ωB97X-D3(BJ) predicts that the Ga(CH3)3 + CH3CH2OH → Ga(CH3CH2O)(CH3)2 + CH4 TS (protolysis, gas phase) (singlet path) has a Ga-C distance (breaking bond) of 2.22 Å, a MBO(Ga–C) for the breaking bond of 0.56, a H-O distance (breaking bond) of 1.22 Å, a MBO(H–O) for the breaking bond of 0.44, a forming Ga–O bond length of 2.00 Å and a Mayer bond order of the forming Ga-O bond of 0.51.

ωB97X-D3(BJ) predicts that the reactant complex of the gas-phase ligand exchange GaH(CH3)2 + AlH3 → GaH2(CH3) + AlH2(CH3) (singlet) has a Ga-C bond length (bond that breaks during the reaction) of 1.96 Å, a Mayer bond order of the Ga–C bond broken in the reaction of 1.07, an Al-H bond length (bond that breaks during the reaction) of 1.73 Å, a Mayer bond order of the Al–H bond broken in the reaction of 0.52, a separation of the gallium and hydrogen atoms between which the reaction forms a bond of 1.77 Å and a Mayer bond index of the Ga-H bond that the reaction creates of 0.41.